Calculations on AlGaO4Si (P63) with DFT-PBE yield a density of 2.99 g/cm³, an energy above competing phases of 101 meV/atom and a cohesive energy of 5.68 eV/atom.

Calculations on Ag2BaSe4Ti (P2/c) with DFT-r2SCAN yield a density of 4.98 g/cm³ and a cohesive energy of 3.96 eV/atom.

Calculations on Sr2Cu2PdO4Cl2 (I4/mmm) with r²SCAN+rVV10 yield a density of 4.93 g/cm³, an energy above competing phases of 80 meV/atom and a cohesive energy of 4.54 eV/atom.

Calculations on OSn (Pca21) with DFT-PBE yield a density of 5.14 g/cm³, an energy above competing phases of 7 meV/atom and a cohesive energy of 4.40 eV/atom. In the lab, OSn (P4/nmm) shows a cohesive energy of 837.1 kJ/mol (standard enthalpy of atomisation at 298 K). In the lab, OSn (tP4, P4/nmm) shows a density of 6.45 g/cm³.

With DFT-PBE, we obtain for MnPtSi (Pnma) a density of 10.81 g/cm³, an energy above competing phases of 12 meV/atom, a cohesive energy of 5.20 eV/atom and a states at Fermi level of 0.26 per eV per atom.

With r²SCAN+rVV10, we obtain for Au3Te2Tl2 (C2/m) a density of 10.67 g/cm³, a cohesive energy of 3.17 eV/atom and a states at Fermi level of 0.237 per eV per atom.

With DFT-r2SCAN, we obtain for Th2IrS (R-3m) a density of 11.06 g/cm³, an energy above competing phases of 20 meV/atom, a cohesive energy of 7.04 eV/atom and a states at Fermi level of 0.91 per eV per atom.

With DFT-PBE, we obtain for ordered Zn2NI0.5Cl0.5 (Pc) a density of 4.87 g/cm³, an energy above competing phases of 18 meV/atom and a cohesive energy of 2.56 eV/atom.

Calculations on BiGdHfO2 (Cmcm) with DFT-r2SCAN yield a density of 10.64 g/cm³, an energy above competing phases of 113 meV/atom, a cohesive energy of 6.27 eV/atom and a states at Fermi level of 0.25 per eV per atom.

Calculations on C3O2TaTi3 (P3m1) with r²SCAN+rVV10 yield a density of 6.68 g/cm³, an energy above competing phases of 111 meV/atom, a cohesive energy of 7.44 eV/atom and a states at Fermi level of 0.17 per eV per atom.

With DFT-r2SCAN, we obtain for gamma′-GaNi3 a density of 9.21 g/cm³, an energy above competing phases of -23 meV/atom, a cohesive energy of 4.48 eV/atom and a states at Fermi level of 0.52 per eV per atom.

With DFT-PBE, we obtain for Cl3Os2ReS4 (Cm) a density of 4.11 g/cm³, an energy above competing phases of 6 meV/atom and a cohesive energy of 4.66 eV/atom.

With r²SCAN+rVV10, we obtain for KORb (P-62m) a density of 3.77 g/cm³, an energy above competing phases of 16 meV/atom and a cohesive energy of 2.69 eV/atom.

Calculations on FeMoO4 (Cmcm) with r²SCAN+U yield a density of 4.37 g/cm³ and an energy above competing phases of 23 meV/atom. When FeMoO4 (β (MnMoO4 type, monoclinic), C2/m) is measured, the density is 4.368 g/cm³ (X-ray density).

Calculations on B2CPrRh2 (I4/mmm) with r²SCAN+rVV10 yield a density of 8.29 g/cm³, an energy above competing phases of -23 meV/atom and a states at Fermi level of 0.31 per eV per atom.

Calculations on Zn4SeS3 (P-43m) with r²SCAN+rVV10 yield a density of 4.51 g/cm³, an energy above competing phases of 8 meV/atom and a cohesive energy of 3.25 eV/atom.

Calculations on HfO6Te2 (P-3) with DFT-PBE yield a density of 4.49 g/cm³, an energy above competing phases of 62 meV/atom and a cohesive energy of 5.10 eV/atom.

With r²SCAN+rVV10, we obtain for As2AuK5 (P63/mmc) a density of 3.36 g/cm³, an energy above competing phases of -15 meV/atom and a cohesive energy of 2.37 eV/atom.

With DFT-PBE, we obtain for Lu2O5Ti (C2/c) a density of 7.71 g/cm³, an energy above competing phases of 71 meV/atom and a cohesive energy of 6.97 eV/atom.

With DFT-r2SCAN, we obtain for Tl2Ba(SeO4)2 (R-3m) a density of 6.24 g/cm³ and a cohesive energy of 3.97 eV/atom.

Calculations on KCu3Cd(CN)6 (C2) with DFT-r2SCAN yield a density of 2.52 g/cm³, an energy above competing phases of 287 meV/atom and a cohesive energy of 4.99 eV/atom.

With DFT-r2SCAN, we obtain for ordered Mg0.5Zn0.5Fe2O4 (R3m) a density of 4.97 g/cm³ and a cohesive energy of 5.04 eV/atom.

With optB86b-vdW, we obtain for 2H-NbSe2 a density of 6.28 g/cm³ and a states at Fermi level of 1.014 per eV per atom. When it is measured, the density is 6480 kg/m³.

With DFT-PBE, we obtain for rhombohedral perovskite KNbO3 a density of 4.45 g/cm³ and a cohesive energy of 5.97 eV/atom. In the lab, KNbO3 (Amm2) shows a density of 4.59 g/cm³ (298 K).